Calculated properties

- Cr2Pd2C (R-3m): DFT (r2SCAN) (remark: doubtful: a missing or small moment may come from starting with too little spin, or none) formation energy 0.02 eV/atom
- WMoSSe3, In substituting for W in a sheet, 1 in 6: HSE06+SOC (remark: doubtful) electron affinity 4.97 eV